Computed values

Ba₂AgGa₃Al₄ (No. 115), neutral Ga monovacancy, 1b site (0.5, 0.5, 0), under Ga-rich conditions
functional: r2SCAN
remark: ends as Al on Ga's site beside a vacancy of Al
unrelaxed formation energy: 1.93 eV
change of net moment: 0.0 μB

ordered Mg₀.₅Zn₀.₅Se (No. 8), (30-1) surface plane, terminated by MgZnSe₂ over MgZnSe₂
functional: r²SCAN+rVV10
mean surface energy: 0.59 J/m²
mean tensile surface stress averaged over directions: 0.3 N/m

Ca₂Sn (No. 62), Li in an interstitial position, growth conditions giving the lowest defect formation energy
functional: r²SCAN with HSE06 band edges
formation energy with Fermi level in mid gap: 0.71 eV

rock-salt TaC (Fm-3m), neutral C vacancy, C-rich
functional: r2SCAN
unrelaxed formation energy: 0.90 eV
change of net moment: 0.0 μB